First-principles data

formula & symmetry & method & volume [Å³/atom] \\
\hline
EuZnCl$_4$ & I4$_1$/a & r2SCAN+rVV10 & 24 \\
SrMg5Br12 & C2/m & r2SCAN+rVV10 & 28 \\
BaMgAg$_2$In$_2$ & P-3m1 & r2SCAN meta-GGA & 27 \\
Ti$_6$MnCo$_5$ & Immm & r2SCAN meta-GGA & 13 \\
Ra2LaMoO6 & C2/m & r2SCAN+U & 17 \\
Pu7SbBr12 & R-3 & r2SCAN+U & 39 \\
Mo$_3$CrRh$_4$ & I4/mmm & r2SCAN meta-GGA & 14 \\
ScNi$_5$Sb & P4/mmm & r2SCAN meta-GGA & 14 \\
CePuPt$_2$As$_2$ & P-3m1 & r2SCAN meta-GGA & 21 \\
La$_3$Zn$_2$Ge$_2$ & Immm & r2SCAN meta-GGA & 26 \\
Sc3HfC2S2 & P3m1 & r2SCAN meta-GGA & 15 \\
Ti$_6$CrRh$_5$ & Cmmm & r2SCAN meta-GGA & 14 \\
NaCd$_2$Cl$_5$ & Cmcm & r2SCAN+rVV10 & 27 \\
Pt$_6$Cu$_5$Al & Cmmm & r2SCAN meta-GGA & 14 \\
In$_2$VF$_4$ & I4/mmm & r2SCAN+U & 17 \\
Ba$_2$NiCuSb$_2$ & P-6m2 & r2SCAN+rVV10 & 28 \\
RhPdAuBi & F-43m & r2SCAN meta-GGA & 18 \\
K$_3$Dy$_2$YO$_6$ & C2/m & r2SCAN meta-GGA & 16 \\
TiPd$_2$Au$_4$ & C2/m & r2SCAN meta-GGA & 16 \\
AgAuNb$_2$Se$_4$ & P-3m1 & r2SCAN meta-GGA & 22 \\
RbTlHgCl$_6$ & P312 & r2SCAN+rVV10 & 32 \\
Ag$_5$Cu$_3$(PO$_4$)$_4$ & C2/c & r2SCAN+U & 12 \\
LaWN$_3$ & Ama2 & r2SCAN meta-GGA & 17 \\
LiCuPdF6 & P42nm & r2SCAN meta-GGA & 11 \\